Calculated properties

Ni<sub>2</sub>Al<sub>3</sub> growth on the Al-terminated Ni<sub>2</sub>Al<sub>3</sub>(10-11) surface by thermal ALD with sequential pulses of Ni(iPr-MeAMD)2 and then AlH(CH<sub>3</sub>)<sub>2</sub>, doses: 10 Pa for 2 s then 100 Pa for 10 s, with 5 s purges, iPr-amd: N,N'-diisopropylacetamidinate | a mean-field microkinetic model on r²SCAN+rVV10//rev-vdW-DF2 (worse than guessing on published processes) (remark: this model missed its lab check; the precursor already loosens a ligand as it lands; the model has no sink for the precursor's carbon, so any that stays limits growth; the cycles deposit an excess of the co-reactant's metal, with solid AlN favoured; the co-reactant alone keeps depositing its own metal) | net areal density of Al atoms added per cycle at 100 °C: 6.9 atoms/nm² | net areal density of Ni atoms added per cycle at 100 °C: 0.0064 atoms/nm² | net areal density of Al atoms added per cycle at 300 °C: 160000 atoms/nm² | net areal density of Ni atoms added per cycle at 300 °C: 0.00 atoms/nm²
thermal ALD of RuAl on Al/Ru-terminated RuAl(110) from Ru(Me-amd)2(CO)2, then Al(CH3)3, doses: 10 Pa for 2 s then 100 Pa for 10 s, with 5 s purges, Me-amd: N,N'-dimethylacetamidinate | a mean-field microkinetic model on RPBE//rev-vdW-DF2 (worse than guessing on published processes) (remark: this model missed its lab check; the precursor already loosens a ligand as it lands; the model has no sink for the precursor's carbon, so any that stays limits growth; no growth of RuAl, with solid C favoured; that may be false, as this functional puts deposition too far uphill; the co-reactant alone keeps depositing its own metal) | net areal density of Al atoms added per cycle at 400 °C: 0.47 atoms/nm² | net areal density of Ru atoms added per cycle at 400 °C: 0.00 atoms/nm²
thermal ALD of NiAl on Al-terminated NiAl(100) from Ni(iPr-amd)2, then Al(CH3CH(CH2)CH3)3, doses: 10 Pa for 2 s then 100 Pa for 10 s, with 5 s purges, iPr-amd: N,N'-diisopropylacetamidinate | a mean-field microkinetic model on r²SCAN+rVV10//rev-vdW-DF2 (worse than guessing on published processes) (remark: this model missed its lab check; the model has no sink for the precursor's carbon, so any that stays limits growth; the cycles deposit an excess of the co-reactant's metal, with solid AlN favoured; the co-reactant alone keeps depositing its own metal) | net areal density of Al atoms added per cycle at 400 °C: 70000 atoms/nm² | net areal density of Ni atoms added per cycle at 400 °C: 0.021 atoms/nm²
thermal ALD of CuAl on Al/Cu-terminated η2-CuAl(001) (axes b < c < a) from [Cu(iPr-amd)]2, then Al(CH3)3, doses: 10 Pa for 2 s then 100 Pa for 10 s, with 5 s purges, iPr-amd: N,N'-diisopropylacetamidinate | a mean-field microkinetic model on r²SCAN+rVV10//rev-vdW-DF2 (worse than guessing on published processes) (remark: this model missed its lab check; growth from the precursor alone may be false; the precursor already loosens a ligand as it lands; the model has no sink for the precursor's carbon, so any that stays limits growth; saturation is unsure, as dense layers rebuild the surface; no growth of CuAl; that may be false, as this functional puts deposition too far uphill) | net areal density of Al atoms added per cycle at 100 °C: 0.00 atoms/nm² | net areal density of Cu atoms added per cycle at 100 °C: 0.0083 atoms/nm²
thermal ALD of CuAl2 on Al/Cu-terminated θ-CuAl2(101) from Cu(hfac)(cod), then AlH3(N(CH3)3), doses: 10 Pa for 2 s then 100 Pa for 10 s, with 5 s purges, cod: 1,5-cyclooctadiene, hfac: hexafluoroacetylacetonate | a mean-field microkinetic model on optB88-vdW//rev-vdW-DF2 (worse than guessing on published processes) (remark: this model missed its lab check; the precursor already loosens a ligand as it lands; the model has no sink for the precursor's carbon, so any that stays limits growth; some by-products' volatility is assumed; saturation is unsure, as dense layers rebuild the surface; the cycles deposit an excess of the co-reactant's metal, with solid Al2O3 favoured; the co-reactant alone keeps depositing its own metal; not yet steady) | net areal density of Al atoms added per cycle at 300 °C: 120000 atoms/nm² | net areal density of Cu atoms added per cycle at 300 °C: 0.0075 atoms/nm²